First-principles data

r2SCAN+rVV10 run on 1L-phosphorene/1L-WS2 finished: adhesion energy = 18.81 meV/Å^2, d_interlayer = 3.449 Å, interfacial dipole step ΔV = 0.036 eV
r2SCAN+rVV10 run on film of trigonal GeO2(10-10) on fcc Pd(111) (remark: this method missed its lab check) finished: film material's bulk static relative permittivity normal to the interface = 6.02, bulk ε_∞ of the film material along the surface normal = 2.99